Simulation summary

* ScRhCuAu (space group Pmmm): HSEsol density of states within about 0.2 eV of the Fermi level 0.114 states/eV per atom